* a single Mo adatom on Ta(110) with Mg in a quarter of its top layer: RPBE (remark: not checked against measurements; the adatom is metastable, as it's lower once it enters or rearranges the surface; the added element's arrangement is assumed) activation energy for adatom exchange with a surface atom 0.771 eV
* single adatom of Cu on Al(111) with one quarter of its top-layer sites taken by Ge: PBEsol (remark: not checked against measurements; the adatom is metastable, as it's lower once it enters or rearranges the surface; the added element's arrangement is assumed) activation energy for adatom exchange with a surface atom 0.095 eV
* a single Au adatom on Mo(100): PBEsol (remark: the same calculation in r2SCAN+rVV10 missed its lab check on barriers; probably depends on the cell's size) activation energy for adatom exchange with a surface atom 0.960 eV
* single adatom of W on Cu(100) with one quarter of its top-layer sites taken by Ta: RPBE (remark: not checked against measurements; a lower route may have been missed; a lower site may have been missed; the adatom is metastable, as it's lower once it enters or rearranges the surface; it may sink or react before it hops; the adatom is partly embedded, or the surface buckles under it; the added element's arrangement is assumed) activation energy for adatom exchange with a surface atom 0.098 eV